First-principles data

tetragonal ordered CuIn0.5Ga0.5Te2 (I-4, No. 82) by AMSET without the carriers' screening of phonons (r²SCAN's bands fitted to HSE06's, with spin-orbit coupling) -> μh (AMSET, 600 K) 93 cm2/V·s, peak thermoelectric power factor (PF) for holes calculated with AMSET at 600 K 27.1 μW/(cm K²), S (AMSET, p = 10¹⁹ cm⁻³, T = 600 K) 351 uV/K, ZT_max (p-type, T = 600 K, κph assumed) 0.92, AMSET-calculated p-type mobility at 600 K along the axis with the second-highest mobility 89 cm2/V·s, polar optical phonon scattering rate of holes in the pure crystal at 600 K 36.3 per ps
trigonal CaSiTeO6 (P312, No. 149) by HSE06 hybrid DFT -> HSE06 conduction-band complexity factor 1, HSE06 conduction-band effective mass in the light-mass direction 0.48 m₀, HSE06 electron effective mass along the heaviest direction 0.82 m₀, assured Fermi surface complexity factor for electrons from HSE06 1, assured electron density-of-states effective mass (HSE06) 0.56 m₀, minimum vertical separation between the two lowest conduction bands near the CBM (HSE06, up to 5 eV) 3.76 eV